DFT results

compound, symmetry, system, method, remark, isotropic hyperfine interaction with the ²⁹Si nucleus [MHz], b(²⁹Si) (A∥ = a + 2b) [MHz]
diamond cubic Si, -, "Al_{Si}–O_{i} complex, charge 0, spin 1/2, about Cs symmetry, nucleus: Si with 3 Si at 2.32 to 2.35 Å and 1 Al at 2.39 Å, 4.17 Å from the atom with the most spin, mean of 2 alike", r2SCAN on HSE06 geometries, this charge is never the stable one; probably depends on the cell's size; sensitive to the k-mesh; the isotropic part lacks core polarization, -7.63, -3.81
β-Si3N4, -, "Fe_{Si}, charge -1, spin 5/2, about Cs symmetry, nucleus: Si with 4 N at 1.68 to 1.75 Å, 3.01 Å from the atom with the most spin, mean of 3 alike", PBEsol on HSE06 geometries, the isotropic part lacks core polarization, -3.49, -0.51
4H-SiC, P63mc, "B on C's site next to interstitial O, 4H polytype, charge +2, spin 1/2, on the quasi-cubic site of C, about Cs symmetry, nucleus: Si with 4 C at 1.88 to 1.90 Å, 2.91 Å from the atom with the most spin", PBEsol on HSE06 geometries, the isotropic part lacks core polarization, 4.57, -2.35